Calculated properties

HSE gives Sb replacing S in potassium hydrosulfide (space group Cmcm) (1 of 8 replaced) a theoretical widest gap near the Fermi level of 1.712 eV, a theoretical gap between filled and empty levels of 1.120 eV, a net spin moment of the cell of 1 μB and a largest spin moment on one atom of 0.521 μB.

HSE predicts that a neutral As antisite on the P site (next to 1 Al and 3 Ga) in Ga5Al3P2As6 (space group Pm) (simulation box of 32 atoms) has a theoretical widest gap near the Fermi level of 1.901 eV and a theoretical gap between filled and empty levels of 1.901 eV.